Calculated properties

tetragonal Zr-Ir-Pd compound ZrIr$_2$Pd (P4/mmm) by DFT-LDA → density of states within about 0.4 eV of the Fermi level 0.701 states/eV per atom
triclinic Na$_6$Ca$_3$Ge$_3$SeBr$_{17}$ (P1) by DFT-LDA → largest spin moment on one atom 0.288 μB
monoclinic Ba$_3$SrS$_2$H$_4$ (Cm) by PET-MAD-S 1.6 (machine-learned potential) → bulk modulus 39 GPa
cubic Cr-Al compound CrAl$_7$ (Fm$\bar{3}$m), neutral $\mathrm{N_{i}}$ center, 32-atom host supercell by r²SCAN (remark: doubtful) → net spin moment of the cell 13.47 μB
SrGaSiH (P3m1), (11-20) surface, 4.2 Å film by HSE (remark: doubtful: it includes the strain energy of another functional's geometry) → surface energy 0.8 J/m²
monoclinic barium indium tantalum oxide (BaInTaO$_5$) (C2/c) by HSE → calculated band gap 4.3 eV
tetragonal ordered In$_{0.8}$Al$_{0.2}$N(100) surface (I$\bar{4}$m2), 5.1-Å-thick slab by HSE12 (remark: doubtful: the cells may differ in a second way, such as a distortion that only some of them made, so their differences needn't come from the stated change) → calculated smallest direct gap 1.577 eV
tetragonal Fe-Ni-Al compound Fe$_4$NiAl$_5$(110) surface (P4/mmm), 6.1-Å-thick slab by r²SCAN → density of states within about 0.2 eV of the Fermi level 0.625 states/eV per atom, spin polarisation near the Fermi level -23.95 %, largest spin moment on one atom 2.726 μB
Ba3Zr2TaO9 (P-3m1), F substituting for O (next to 2 Zr), 1 in 18 by r²SCAN+rVV10 → substitution energy 1.0 eV
ZrTiN2 (P4mm) by GGA-PBEsol → density of states within about 0.4 eV of the Fermi level 0.396 states/eV per atom
orthorhombic zirconium titanium tin oxide (Zr$_2$TiSnO$_8$) (C222) by HSE → calculated band gap 4.9 eV
hexagonal Sc-Fe compound ScFe$_5$ (P6/mmm) by r²SCAN → density of states within about 0.4 eV of the Fermi level 0.825 states/eV per atom, spin polarisation near the Fermi level -54.68 %, largest spin moment on one atom 2.608 μB
tetragonal niobium cobalt silicide (NbCoSi) (P4/nmm) by vdW-DF-cx → density of states within about 0.2 eV of the Fermi level 0.481 states/eV per atom
Sn6SiO8 (F-43m), Bi substituting for Si, 1 in 4 by SCAN+rVV10 (remark: doubtful) → net spin moment of the cell 1 μB
PdAl6Ge2 (P31m), neutral Pd-on-Al antisite (11-fold site), 27-atom cell, from the pure elements by GGA-PBEsol → defect formation energy -1.1 eV
LaY3O6 (R3), Sr substituting for La, 1 in 4 by GGA-PBEsol → substitution energy 3.7 eV
orthorhombic Pb$_3$SeTe$_2$(001) surface (Immm), 20.1-Å-thick slab by DFT-LDA (remark: doubtful: it includes the strain energy of another functional's geometry) → surface energy 0.5 J/m²
Hf2TiCu4Si4 (C2/m), neutral Cu-on-Si antisite (next to 6 Cu, 2 Hf and 1 Ti), 33-atom cell by HSE → density of states within about 0.4 eV of the Fermi level 0.313 states/eV per atom
tetragonal Tl$_2$TiFCl$_4$ (P4/mmm) by PBE0 → calculated gap between filled and empty levels 3.002 eV, largest spin moment on one atom 0.754 μB
cubic Mg-Rh-Ni-In compound MgRhNiIn (F$\bar{4}$3m) by DFT-LDA → density of states within about 0.2 eV of the Fermi level 0.560 states/eV per atom, mean Fermi velocity 4.534 10⁵ m/s
orthorhombic ordered LaGa$_{0.5}$Al$_{2.5}$ (Amm2), $\mathrm{Pb_{Ga}}$ center, sublattice concentration 1/4 by GGA-PBEsol → density of states within about 0.4 eV of the Fermi level 0.340 states/eV per atom
trigonal Sc-Ru-Co-Ga compound Sc$_3$RuCo$_2$Ga$_3$ (P31m), neutral $\mathrm{Ga_{Co}}$ center, 27-atom cell, chemical potentials of the pure elements by SOGGA (remark: doubtful: it includes the strain energy of another functional's geometry) → defect formation energy -1.0 eV
orthorhombic vanadium(IV) oxybromide (Immm), 2D sheet, 1 layer thick by TM → calculated band gap 0.2 eV
Ta6W5Ru (Immm), neutral H interstitial, 24-atom cell by r²SCAN → largest shift of a host atom 0.059 Å